DFT (LDA) run on TiCoSi in P-62m finished: electronic DOS in a window of about ±0.4 eV centered on the Fermi energy = 0.737 states/eV per atom
MEAM (force field) run on Cr4Fe5 in I4/mmm, (110) surface plane, 11.8 Å thick film finished: surface energy per unit area = 2.21 J/m²
DFT-HSE06 run on Mn2FeGaC in P2/m, N substituting for C, 1 in 6 finished: electronic DOS in a window of about ±0.4 eV centered on the Fermi energy = 0.283 states/eV per atom, electron spin polarization in an energy window around E_F = -1.37 %, total spin magnetic moment of the cell = 56.09 μB, maximum local spin moment = 3.487 μB
DFT (LDA) run on RbAgInCl6 in C2, (100) surface plane, 3.5 Å thick film finished: WF = 6.23 eV
DFT-PBEsol run on Sr3Pd8Au in C2/m, neutral Au_i, 36 atoms per supercell, pure elements as reference (remark: doubtful: a label or description may not fit the structure that was computed) finished: E_form = 1.33 eV
DFT (LDA) run on LiBaOH in P4/nmm, neutral Ba vacancy, 32-atom cell (remark: doubtful: the moment doesn't fit the electron count, so bands are partly filled on this k-mesh) finished: total spin magnetic moment of the cell = 1.276 μB, maximum local spin moment = 0.103 μB
BLYP run on TiAl3 in I4/mmm finished: electronic DOS in a window of about ±0.4 eV centered on the Fermi energy = 0.396 states/eV per atom
optB88-vdW run on Zr2Ti4CrN7 in I4/mmm (remark: not the ground state; doubtful: it includes the strain energy of another functional's geometry) finished: formation energy = -1.70 eV/atom